Compound; Space group; Case; Theory; Remark; Result
monoclinic HfO2; P21/c; Sr on Hf's site next to W on Hf's site, charge -1, spin 1/2, about C1 symmetry, nucleus: O with 1 W at 1.91 Å, 1 Hf at 2.07 Å and 1 Sr at 2.46 Å, 1.91 Å from the atom with the most spin; PBEsol on HSE06 geometries; -; "¹⁷O isotropic hyperfine coupling constant 2.70 MHz; ¹⁷O dipolar hyperfine coupling T (A∥ = a_iso + 2T) -9.95 MHz; spin-up minus spin-down electron count in the atom's Voronoi cell 0.073 electrons"
P42/nmc-phase Hf₀.₇₅Zr₀.₂₅O₂ whose cation sites are 6.25% Ba and whose O sites are 3.12% vacant, the vacancies compensating the dopant; -; cell and ions relaxed to zero stress, single Hf₂₃Zr₇Ba₂O₆₂ SQS cell; DFT-LDA; "the same calculation in r2SCAN+rVV10 missed its lab check; the tetragonal cell is distorted, and is tetragonal only on average; linear only in small fields"; "tr(ε^S)/3 (static, relative) 32.2; minimum principal value of the static relative permittivity tensor at fixed strain 25.1; middle principal static relative permittivity at fixed strain 28.5; largest eigenvalue of the static dielectric tensor at fixed strain 42.9"
CH₃CH(CH₃)OH* → CH₃CH(CH₂)OH* + H* on Mo(110) already carrying 4.5 × 10¹⁴ N(CH₃)₂/cm²; -; in-plane cell area 1.12 nm²; optB88-vdW//rev-vdW-DF2; "the same calculation in rev-vdW-DF2 missed its lab check on clean surfaces' barriers; the layer rearranges into a higher form than its reference, and a lower one may exist; it binds differently on the clean surface"; transition-state energy relative to that on the clean surface, both referenced to the gas phase 0.93 eV
rhombohedral BaTiO3; R3m; Ir on Ti's site; HSE06 hybrid DFT; -; "d_min(Ir–O), q = +1 1.87 Å; Ir dopant offset from the lattice site at q = +1 0.18 Å; d_min(Ir–O), q = 0 1.97 Å; Ir dopant offset from the lattice site at q = 0 0.18 Å; d_min(Ir–O), q = -1 2.07 Å; Ir dopant offset from the lattice site at q = -1 0.17 Å"
amorphous phase of In-Ga-Zn-O with 3:2:1 cation stoichiometry; -; "O atom (bonded to 2 In and 2 Zn; 3.75 Å from the defect) at an O vacancy holding one H (charge +1; as H on metal; the missing O was bonded to 2 In, 1 Ga and 1 Zn; nearest metals Ga at 1.8 Å, Zn at 2.1 Å, In at 2.2 Å, In at 2.5 Å and In at 3.4 Å)"; r2SCAN meta-GGA; "not checked against measurements; a learned potential made the glass; without the cell's charged background, about 0.2 eV higher per unit of positive charge; with the core hole its sign may differ"; "O 1s binding energy shift in the initial-state approximation, relative to the O mean in the pristine film 0.05 eV; defect-induced initial-state shift in the O 1s binding energy of the same atom 0.00 eV"
aqueous cleavage of the Ge-H bond of GeH2(GeH3)-H (a cluster model of germanium) by F⁻ with NH4⁺; -; 1 M pre-complexed etchant, +3 explicit H2O, direct reaction, no adduct formed; PBE0-D3(BJ)/SMD//B3LYP-D4; this method missed its lab check; "Gibbs free energy of the reactant complex relative to the separated reactants at 25 °C 26.2 kJ/mol; ΔG(separated reactants → TS) at 25 °C for Ge–H rupture accompanied by Ge–F formation and H transfer 141.3 kJ/mol; free energy of the product complex with respect to the isolated reactants at 25 °C 55.6 kJ/mol"
diffusive transport of iridium along the Rh(111)/TiN(111) coincidence interface (TiN terminated by Ti); -; coincidence-site match of 16:13 surface cells, θ = 13.9°, TiN strain -0.4%, -0.4%; RPBE; "the same calculation in r2SCAN missed its lab check; an idealized interface; metastable, as the host can rebuild around the defect"; "migration energy of the Ir–vacancy pair on Rh sites along [1̄01] 1.85 eV; migration energy of the Ir–vacancy pair on Rh sites along [12̄1] 1.85 eV"
initially bare MgO(100), after replacing 5.7 O per nm² by 2 Br each; -; 1.41 nm² cell; HSE06//r2SCAN+rVV10; a rebuilt layer, which a real surface needn't reach; E_vac(modified) − E_vac(unmodified), each relative to the potential deep in the slab 2.49 eV
Cl migration (inward) at NbSi₂(101̄2) (Si termination); -; starting at the energetically preferred surface site and ending at the preferred site in the first 2.15 Å below the surface, 1.0 Cl atoms/nm²; rev-vdW-DF2; "not checked against measurements; a host atom moved far off its site; a lower route may have been missed; rough, as the saddle is mainly a motion of other atoms"; "ZPE-corrected barrier minus uncorrected barrier 0 eV; pre-exponential factor at 300 °C 2.5e+12 s⁻¹"
bare Ni(111); -; "C atom (in C6H18N3Ti; bonded to 3 H and N; one of 6 alike) of the adsorbed product of the step Ti(NMe2)4 → Ti(NMe2)3* + NMe2*, coverage 1.20 per nm²"; r2SCAN ΔSCF on r2SCAN+rVV10 geometries; "not checked against measurements; the product may have lower forms; the hole is probably overscreened in this small cell; a charge-transfer final state, so the main line may lie higher"; "core-level C 1s binding-energy shift (relative to C bonded to 3 H and N in gaseous Ti(NMe2)4, a mean over 8 such atoms, after adding the adsorbate-free surface's work function) 0.18 eV; final-state (screening) part of the C 1s shift (relative to C bonded to 3 H and N in gaseous Ti(NMe2)4, a mean over 8 such atoms, after adding the adsorbate-free surface's work function) -1.40 eV"
Ti substituting for W at the coincidence interface of tetragonal WSi2(110) with N-terminated TiN(111); -; one solute atom per 0.71 nm², matched at 4:9 surface cells, rotated by 0.2°, TiN strained by 1.2% and 0.4%; r2SCAN meta-GGA; "not checked against measurements; an idealized interface, with no sites tried inside the TiN"; impurity segregation energy at the most favourable site with respect to a substitutional lattice site in bulk WSi₂ (negative = exothermic) -2.30 eV
gaseous PdH(hfac); -; name: (hexafluoroacetylacetonato)hydridopalladium; G0W0@ωB97X-D3(BJ)//ωB97X-D3(BJ); not checked against measurements; "binding energy of occupied level 25, counted from the highest, with levels of like energy grouped 25.7 eV; binding energy of occupied level 26, counted from the highest, with levels of like energy grouped 32.9 eV; binding energy of occupied level 27, counted from the highest, with levels of like energy grouped 38.3 eV; binding energy of occupied level 28, counted from the highest, with levels of like energy grouped 41.1 eV"
(0001) surface of α-Al₂O₃, hydroxylated with 15.3 bridging OH per nm²; -; reaction O-H* + TiF4 → O-TiF3* + HF (first ligand exchange), in-plane supercell area of 1.37 nm²; transition-state theory on rev-vdW-DF2//r2SCAN+rVV10; r2SCAN+rVV10 missed its lab check on barriers; "base-10 logarithm of the forward reaction rate constant (s⁻¹) from the adsorbed complex at 100 °C 9.2; base-10 logarithm of the forward reaction rate constant (s⁻¹) from the adsorbed complex at 200 °C 9.9; base-10 logarithm of the forward reaction rate constant (s⁻¹) from the adsorbed complex at 300 °C 10.4; base-10 logarithm of the forward reaction rate constant (s⁻¹) from the adsorbed complex at 400 °C 10.7"
amorphous SiO₂ surface with OH at an areal density of 4.1 nm⁻²; -; "C atom (in C6H6N; bonded to H and 2 C; one of 5 alike) of the adsorbed product of the step OH* + aniline → NHPh* + H2O, at a coverage of 0.69/nm²"; HSE06 ΔSCF on r2SCAN+rVV10 geometries; "not checked against measurements; one small patch, and a learned potential made the glass; the surface is metastable, as it has a lower form; the product may have lower forms"; core-level C 1s binding-energy shift (relative to C bonded to H and 2 C in gaseous aniline, C-C 1.39 to 1.40 Å) 0.13 eV
CoSi₂; Fm3̄m, no. 225; antimony atom occupying a cobalt lattice site, element-rich limits at μi = μi(pure element) or where a vacancy formation energy reaches zero, other compounds neglected; optB86b-vdW on r2SCAN geometries; not checked against measurements; "solution energy of Sb under Co-rich conditions, relative to bulk Sb 4.02 eV; solution energy of Sb under Si-rich conditions, relative to bulk Sb 2.67 eV"
reaction [Ba(C₂HO₄)(H₂O)₇]⁺ + H₂O = [Ba(C₂O₄)(H₂O)₈] + H⁺ in water; -; ligand, in any protonation state: oxalate; ωB97M-V/C-PCM//B3LYP-D4 with no outer waters and a literature proton hydration energy; the same calculation in ωB97M-V/SMD missed its lab check; pKa (25 °C) 8.5